Calculated properties

Q: What does r²SCAN+rVV10 give for an O atom (in C3H9O3Si; bonded to C and Si; accepting an H bond from O; one of 3 alike) of the adsorbed product of the step O-H* + SiPh(OMe)3 → O-Si(OMe)3* + C6H6 on α-cristobalite SiO2(101) with 4.9 Q³ silanols/nm² (coverage 0.61 per nm²) (remark: the product may have lower forms)?
A: The d(O–C) is 1.44 angstrom, the d(O–Si) is 1.62 angstrom, the H-to-acceptor distance in the hydrogen bond received from oxygen is 1.87 angstrom and the Δz above the uppermost heavy atom of the adsorbate-free surface is 1.4 angstrom.

Task: estimate the r²SCAN+rVV10 result for an O atom (in C3H7O; bonded to C, and to 3 Ru of the surface) of reacted acetone (turned into C3H7O (with H from the slab, on Ru)) on Ru(0001) fully covered with fcc-site H (coverage 0.99 per nm²) (remark: other products may be lower).
Answer: d(O–C) 1.45 angstrom, distance from O to the nearest surface Ru atom 2.13 angstrom, longest O–Ru bond length to the surface 2.17 angstrom and Δz above the uppermost heavy atom of the adsorbate-free surface 1.5 angstrom